{"formula": "α-cristobalite SiO2(101) surface with 4.9 single silanol groups per nm²", "case": "band of the Hf-O stretch of OH bonded to Hf (mixed with the bend of OH bonded to Hf; the 3rd highest in wavenumber of 3 such; 2 modes per cell) at the reacting site before the step Hf-O-H* + AlMe3 → Hf-O-AlMe2* + CH4 (earlier: HfCl4 binds at O-H and loses Cl as HCl, then H2O replaces the grafted group's Cl with OH, releasing HCl (three times)), 1.6 nm² per periodic cell", "xc": "rev-vdW-DF2", "remark": "not checked against measurements", "IR intensity per cell with the field normal to the surface [km/mol]": 5.5}